| compound | space group | functional | atomic volume [Å^3/atom] |
|---|---|---|---|
| ZnMoNb2 | P4/mmm | DFT (r2SCAN) | 16.4 |